Simulation summary

Q: What does scalar-relativistic r²SCAN give for the Ar–Hf pair (neutral atoms, isolated) (putative electronic ground state)?
A: The HOMO eigenvalue at an interatomic distance of 1.3 Å is -3.19 eV, the HOMO eigenvalue at an interatomic distance of 1.4 Å is -2.88 eV, the HOMO eigenvalue at an interatomic distance of 1.5 Å is -2.74 eV, the HOMO eigenvalue at an interatomic distance of 1.6 Å is -2.87 eV, the HOMO eigenvalue at an interatomic distance of 1.8 Å is -2.92 eV and the HOMO eigenvalue at an interatomic distance of 2 Å is -3.01 eV.

Task: estimate the optB88-vdW//rev-vdW-DF2 result for the reaction Ni(iPr-amd)* + H* → Ni* + HiPr-amd* on Al/Ni-terminated NiAl(110) (HiPr-amd: N,N'-diisopropylacetamidine, iPr-amd: N,N'-diisopropylacetamidinate) (remark: this method puts whole depositions too far uphill).
Answer: ΔrE for separately adsorbed species 0.43 eV

Q: What does r²SCAN with semicore states give for an O atom (bonded to 1 In and 3 Zn at 1.94 to 2.13 Å) in amorphous InGaZnO4 (a-InGaZnO4) (pristine, quenched model 7) (remark: such values missed their lab check; a learned potential made the glass; the sign means little, as η is near 1)?
A: The ¹⁷O quadrupole coupling constant (C_Q) is 1.25 MHz.

Task: estimate the r²SCAN+rVV10 result for the etch step (*Si)2(*SiI)SiI + I2(g) → (*Si)(*SiI)SiI2 + *SiI (I2 breaking the Si-Si back bond) on Si(100)-(2×1), with one I on each dimer atom (1.18 nm² cell) (remark: not checked against measurements; a ligand bridges two atoms, which the equation doesn't show; includes the strain of a crowded layer).
Answer: energy change on forming the product from the separated reactants 2.63 eV

Q: What does r2SCAN give for Mo on C's site in C in Fd-3m (net spin 1 μB at charge +1 and 2 μB at charge 0) (remark: other motions may carry the capture; such barriers missed their lab check, and real ones can be far lower)?
A: The Marcus hole-capture barrier, q = 0 is 0.09 eV.

Task: estimate the r²SCAN+rVV10//rev-vdW-DF2 result for the reaction Ni(acac)2(g) + 4 SiH2I2(g) → NiSi2(s) + 2 CH3C(O)CHCCH2(g) + 2 SiI2(g) + H2(g) + 2 H2O(g) + 4 HI(g) (acac: acetylacetonate) (remark: this method missed its lab check, putting depositions too far uphill).
Answer: reaction energy without zero-point or thermal corrections 8.37 eV, ΔG at 200 °C with each gas at 1 bar 3.61 eV, ΔG at 300 °C with each gas at 1 bar 2.70 eV and ΔG at 400 °C with each gas at 1 bar 1.79 eV

Q: What does HISS give for a vacancy of Zr in HfZrO4 in Pc (net spin 0 μB at charge -2 and 1 μB at charge -3, in a metastable form at charge -3) (remark: a lower electronic state was found; one charge is never the lowest (negative U); one vibration describes it poorly; such values missed their lab check)?
A: The Huang–Rhys S of the final charge state -2 after a vertical transition at the geometry of charge state -3 is 38, the 1D effective phonon energy ħΩ, charge -2, -2/-3 CCD is 97 meV and the 1D effective phonon energy ħΩ, charge -3, -2/-3 CCD is 49 meV.

Task: estimate the ωB97X-D3(BJ) result for gaseous MgCl(NCO) (name: chloro(isocyanato)magnesium).
Answer: Hirshfeld charge on Mg 0.80 e, Hirshfeld charge on Cl -0.35 e and Hirshfeld charge on the isocyanato ligand -0.45 e

Q: What does r²SCAN ΔSCF on r²SCAN+rVV10 geometries give for a surface W atom (bonded to 10 W, and to Cl of the adsorbate; level with the adsorbate-free surface's top heavy atom; one of 8 alike) beside reacted Si(nPr)Cl3 (split into C3H7Si (on W) and 3 × Cl (on W)) on adsorbate-free W(110) (θ = 0.88 nm⁻²) (remark: its lab check passed, but had no case like this; other products may be lower)?
A: The W 4f7/2 BE (vs. EF, one-point calibration to experiment) is 31.23 eV, the W 4f7/2 relative binding energy (substrate line set to zero) is -0.16 eV, the initial-state W 4f7/2 chemical shift referenced to the substrate signal is 0.01 eV and the final-state (screening) contribution to the W 4f7/2 binding energy shift from the substrate line is -0.17 eV.

Task: estimate the r²SCAN on r²SCAN+rVV10 geometries result for an N atom (bonded to 2 N, and to Al of the surface) of intact adsorbed benzotriazole on clean α-Al2O3(0001) (θ = 0.73 nm⁻²).
Answer: Bader atomic charge q(N) in the electronic ground state -0.35 e, Bader atomic charge q(N) in the core-hole final state, hole charge counted -0.55 e and ΔN_Bader of the adsorbate (core-hole state minus ground state, overestimates charge transfer) 0.10

Q: What does RPBE//rev-vdW-DF2 give for Ru(CH2C(CH)CH2)(CO)3 on Ru(10-15) (remark: the same calculation in rev-vdW-DF2 missed its lab check; some starts fell apart, so it may be short-lived)?
A: The E_form using solid Ru and CH4, H2O and H2 gases as references is 8.40 eV.

Task: estimate the r2SCAN result for heavily boron-doped ZnO (P63mc, 2.78% of the zinc replaced, 1.2×10²¹ dopant atoms/cm³) (non-SOC calculation, ordered array of neutral impurities, host at its undoped r2SCAN lattice constants) (remark: not checked against measurements).
Answer: calculated energy gap of the pure host crystal 1.232 eV

Q: What does LDA give for rutile-phase TiO2 containing 1 N and 1 F in place of O atoms per 8 formula units (most stable of the configurations tested, unstressed, monoclinic Cm, axes as in ideal rutile with a ≤ b) (remark: the same calculation in r2SCAN+rVV10 missed its lab check; undoped rutile TiO2 comes out much too soft)?
A: The soft TO mode frequency for E ∥ a is 94 1/cm, the soft-mode frequency along the b axis is 94 1/cm, the wavenumber of the soft transverse optical phonon polarised along c is 110 1/cm, the Δε_soft/ε_ion along a is 0.12, the ratio of the soft-mode dielectric strength to the ionic permittivity along b is 0.12 and the soft-mode fraction of the ionic dielectric tensor component ε_ion,cc is 0.52.

Task: estimate the LAK on r²SCAN geometries result for an H atom (of a hydroxyl; nearest O at 0.967 and 2.22 Å; its O has In at 2.15 Å (which has 5 O), In at 2.22 Å (5 O), In at 2.44 Å (6 O)) at interstitial H (charge -1; as a hydroxyl; nearest metals In at 2.5 Å, In at 2.5 Å, In at 2.6 Å, In at 2.8 Å and In at 2.8 Å) in amorphous In2O3 (a-In2O3) (remark: such values missed their lab check, which had only other elements; a learned potential made the glass; it may ionize in a larger cell; metals trap two of the electrons, and in HSE06 such forms are almost never as stable as charge +1; includes a lasting rearrangement of the glass).
Answer: ²H NMR quadrupolar coupling parameter C_Q 0.291 MHz and asymmetry parameter η of the electric field gradient tensor 0.02

Q: What does HSE06 give for a Ba-on-Sc substitution in ordered Sc0.125Al0.875N in #8 (ordered alloy)?
A: The r_min(Ba–N), charge state q = +2 is 2.34 angstrom, the Ba off-site displacement, q = +2 is 0.04 angstrom, the r_min(Ba–N), charge state q = +1 is 2.34 angstrom, the Ba off-site displacement, q = +1 is 0.21 angstrom, the r_min(Ba–N), charge state q = 0 is 2.34 angstrom and the Ba off-site displacement, q = 0 is 0.24 angstrom.

Q: What does rev-vdW-DF2 give for the dissociation of adsorbed CH3I into adsorbed CH3 and I on the Hf/N-terminated HfN(100) surface (remark: this method missed its lab check; no saddle, as the path falls straight to the products; a reactant or product has no intact minimum)?
A: The apparent activation energy along the proposed path, relative to the reactant in the gas phase is -0.84 eV.

Task: estimate the r2SCAN result for a random zinc-blende Zn0.833Be0.167Se alloy.
Answer: a-axis length 5.582 angstrom, ⟨d(Be-Se)⟩ 2.276 angstrom and ⟨d(Se-Zn)⟩ 2.448 angstrom

Q: What does RPBE on rescaled r²SCAN geometries give for Cl interstitial migration in TiN in #225 (in its equilibrium configuration Cl kicks out a host N atom and occupies its site) (remark: not checked against measurements; the small cell strains the interstitial, raising its energy; the small cell strains the saddle, raising its energy)?
A: The migration barrier for 3D diffusion without ZPE correction is 2.58 eV and the energy barrier to diffusion in 3D with zero-point vibrational energy from r2SCAN is 2.58 eV.

Q: What does RPBE//r²SCAN+rVV10 give for the removal of one surface atom as MoF4(g) on F/Mo(110) with 7.2 F atoms nm⁻² adsorbed on the originally clean surface (0.84 nm^2 surface supercell) (remark: not checked against measurements; an upper bound)?
A: The lowest-energy removal cost among the sites examined, any ligands taken off the surface is 5.37 eV.

Task: estimate the CCSD(T)//ωB97X-D3(BJ) result for the dissociation of gaseous SiCl2(OSiH3) into SiCl2 and SiH3O (remark: not checked against measurements).
Answer: D_0 3.84 eV

Q: What does r²SCAN+rVV10 give for atomic Cl adsorbed on fluorinated wurtzite ZnO(10-10), with 11.9 F per nm² (θ = 0.75 nm⁻²) (remark: the gap nearly closes, so it's sensitive to the cell and method; the surface is metastable, as it has a lower form; a bond of the surface opens)?
A: The adsorbate charge state from Bader charge analysis (net charge, electron gain negative) is -0.57 e, the VL shift upon adsorption is 0.06 eV and the absolute Hirshfeld spin moment of the adsorbate is 0.01 μB.

Q: What does HSE06 ΔSCF on r²SCAN+rVV10 geometries give for a C atom (in a molecule with no bond to the surface; bonded to H, C and N; 1.4 Å below the adsorbate-free surface's top heavy atom) of intact adsorbed imidazole on amorphous SiO2 surface with Si-CH3 species at an areal density of 4.1 nm⁻² (θ = 0.69 nm⁻²) (remark: its lab check passed, but had no case like this; one small patch, and a learned potential made the glass)?
A: The C 1s binding energy (referenced to the vacuum level of the adsorbate-free surface, calibrated to one measured line) is 289.89 eV.

Q: What does r²SCAN on r²SCAN+rVV10 geometries give for a C atom (bonded to 4 C) of intact adsorbed tBuCOOH on hydroxylated monoclinic HfO2(-111) surface (2.3 terminal OH/nm², 2.3 bridging OH/nm²) (θ = 0.76 nm⁻²) (remark: at best metastable, as a reacted form is lower)?
A: The Bader atomic charge q(C) in the electronic ground state is 0.09 e, the Bader atomic charge q(C) in the core-hole final state, hole charge counted is -0.99 e and the ΔN_Bader of the adsorbate (core-hole state minus ground state, overestimates charge transfer) is 0.11.

Q: What does r²SCAN+rVV10 give for anatase TiO2 with 4 interstitial H and 1 Ti vacancy in 8 formula units (lowest arrangement found, stress-free, space group P1) (remark: not checked against measurements)?
A: The ⟨Ti–X⟩ bond length is 1.935 angstrom, the Ti-site ECoN is 5.6, the ⟨H–X⟩ bond length is 0.983 angstrom and the H-site ECoN is 1.